## IrSi (Pnma), F interstitial defect, F on the Si site with the host atom pushed off it, p(F2) = 1 bar, assuming no compound formation
DFT-r2SCAN results
remark: not checked against measurements
base-10 logarithm of the solid solubility of fluorine at 100 °C in atoms per matrix atom: -11.0
base-10 logarithm of the solid solubility of fluorine at 400 °C in atoms per matrix atom: -8.0
base-10 logarithm of the solid solubility of fluorine at 800 °C in atoms per matrix atom: -6.6

## a-GaZnO (Ga:Zn = 1:1), Zn atom (bonded to 4 O; 3.52 Å from the defect) at an O vacancy holding one H (charge +1; as H on metal; the missing O was bonded to 2 Ga and 1 Zn; nearest metals Ga at 1.8 Å, Ga at 1.9 Å, Zn at 2.6 Å, Zn at 2.9 Å and Ga at 3.3 Å)
DFT-r2SCAN results
remark: not checked against measurements; a learned potential made the glass; without the cell's charged background, about 0.2 eV higher per unit of positive charge; with the core hole its sign may differ
initial-state Zn 1s binding energy relative to the average for zinc in the defect-free film: -0.33 eV
Zn 1s binding energy shift in the initial-state approximation, relative to the same atom without the defect: -0.30 eV

## Q³ α-cristobalite SiO2(101) surface (4.9 SiOH nm⁻²), band of the Ga-O stretch of OH bonded to Ga (one mode per cell) at the reacting site after the step Ga-O-H* + HfCl4 → Ga-O-HfCl3* + HCl (earlier: GaMe3 binds at O-H and loses Me as CH4, then H2O replaces the grafted group's Me with OH, releasing CH4 (twice)), 1.6 nm² supercell
rev-vdW-DF2 results
remark: such values missed their lab check in r2SCAN+rVV10; the product may have lower forms; less sure, as it couples to atoms that were held
harmonic vibrational wavenumber ν̃: 643 1/cm

## RuTi (Pm-3m), cleavage on the (100) plane
DFT-r2SCAN results
remark: this method missed its lab check; r2SCAN probably overstates the clean faces' magnetism; leaves out plastic flow and lattice trapping
mode I critical stress intensity factor from the Griffith criterion, minimized over crack-front directions: 1.43 MPa m^0.5
Griffith fracture toughness K_Ic (max. over crack front orientations): 1.45 MPa m^0.5

## fluorinated monoclinic ZrO2(-111), with 18.0 F per nm², reaction Zr(CH3COO)4* → Zr vacancy + Zr(CH3COO)4(g) at a top Zr atom (originally bonded to 6 F; already out on the surface, 6.4 Å from its lattice site), in a rebuilt form of the surface, 1.33 nm² cell
RPBE//r2SCAN+rVV10 results
remark: not checked against measurements; includes a rearrangement of the surface; the surface has many rebuilt forms, and lower ones may exist; the surface is metastable, as it has a lower form
desorption energy (E_des) of the etch product: 0.53 eV

## AlAs (F-43m), O on As's site at the As core of the 30° Shockley partial, Burgers vector 1/6⟨112⟩, line along ⟨110⟩, glide plane (111), core structure: glide set, with its core atoms paired along the line, one defect per 16.1 Å of line
HSE06 on r2SCAN geometries results
remark: the same calculation in r2SCAN missed its lab check in Si; includes the potential of a charged line, which depends on the cell
defect–dislocation interaction energy, attraction counted as positive, Fermi energy 0.68 eV above the valence band edge: 1.30 eV
defect–dislocation interaction energy, attraction counted as positive, Fermi energy 1.34 eV above the valence band edge: 2.62 eV

## Cu (Fm-3m), adsorbed atomic P on the (111) surface, unreconstructed, with the A step (close-packed, with a square microfacet), on the vicinal (557) surface with terraces 12.4 Å wide, one P per 7.6 Å of step
r2SCAN+rVV10 on rescaled PBEsol geometries results
remark: this method missed its lab check
E_terrace − E_step (total energies at the most stable site of each kind, positive if the step is preferred): 0.95 eV
change in step energy per unit length on moving P from the terrace to the step: -126 meV/Å
log₁₀(θ_step/θ_terrace) for the most favorable step and terrace sites in the dilute Boltzmann limit at 25 °C: 16.1
log₁₀(θ_step/θ_terrace) for the most favorable step and terrace sites in the dilute Boltzmann limit at 200 °C: 10.1
log₁₀(θ_step/θ_terrace) for the most favorable step and terrace sites in the dilute Boltzmann limit at 400 °C: 7.1

## RuSi (Pm-3m), under equibiaxial tensile strain in the (111) plane, relaxed along the normal
DFT-r2SCAN results
remark: past the first instability in r2SCAN
minimum Si–Si distance at maximum stress among atoms that are neighbors in the unstrained crystal: 3.25 angstrom
length of the longest original Si–Si bond at the stress maximum: 3.25 angstrom